Formula	Symmetry	System	measured	Theory	Remark	Result
BeCdSn₂P₄	I4̄	-	-	r2SCANh	without LO-TO splitting	top zone-centre optical mode 523 1/cm
BaW₂O₆	Cmcm	temperature: 300	-	DFT (r2SCAN)	-	four-phonon scattering fraction for heat-carrying modes at room temperature from the Boltzmann transport equation with r2SCAN 5.8 %; mean free path above which phonons carry half of the heat at room temperature (Boltzmann transport, r²SCAN) 19.5 nm
BeSnAsP	Cc	-	-	Boltzmann equation in r2SCAN	-	proportion of κ_L due to wave-like phonon tunnelling at room temperature (Boltzmann equation, r2SCAN) 0.11 %; κ_ph anisotropy ratio (max/min, 300 K, r2SCAN-BTE) 1.11; lowest directional κ_L at room temperature (r2SCAN, phonon BTE) 26.40 W/(m K); average frequency-normalised phonon linewidth at room temperature (Boltzmann transport, r2SCAN) 0.40 %; isotropic average of the lattice thermal conductivity at room temperature at the r2SCAN level 28.0 W/(m K)
Sc2BiTe	R-3m	-	-	DFT (r2SCAN)	-	bulk modulus B_0 64 GPa
HoRh2Ge2	I4/mmm	-	-	r2SCAN with the coupling to phonons	-	electronic specific heat coefficient γ calculated with r2SCAN 9.04 mJ/(mol K²)
TiS	P63/mmc	-	-	DFT (LDA)	-	elastic shear modulus 106 GPa; modulus of elasticity 262 GPa
LiAlC2O6	R-3	temperature: 300, grain: 20	-	Boltzmann equation in PET-OMat, on a structure that the potential relaxed and DFT didn't	-	average lattice thermal conductivity at room temperature from the Boltzmann transport equation with a machine-learned potential 6.23 W/(m K); lattice thermal conductivity along the most conductive direction at room temperature from the Boltzmann transport equation with a machine-learned potential 7.89 W/(m K); MLIP-BTE phonon thermal conductivity at room temperature, minimised over all directions 2.90 W/(m K); max/min LTC anisotropy at room temperature (MLIP-BTE) 2.72; average lattice thermal conductivity without isotope scattering at room temperature from the Boltzmann transport equation with a machine-learned interatomic potential 6.27 W/(m K); avg. phonon linewidth/frequency (300 K, BTE, ML potential) 5.38 %
Sr2SiS4	P21	-	Sr2SiS4 (monoclinic, P21/m): density 3.18 g/cm³ (direct density measurement)	r2SCAN+rVV10	-	ρ_calc 3.26 g/cm^3; decomposition energy (negative if stable) -65 meV per atom; crystal binding energy relative to isolated atoms 4.83 eV per atom